Calculated properties

- indium tin selenide In4SnSe8 (R3m, #160), +1.5% uniaxial strain along [1-100]: DFT (r2SCAN) lattice constant a 8.037 Å, lattice constant c 19.43 Å, density 5.611 g/cm³, mean distance to the nearest neighbour 2.650 Å, shortest distance from Sn to its first shell of neighbours 2.650 Å, longest distance from Sn to its first shell of neighbours 2.874 Å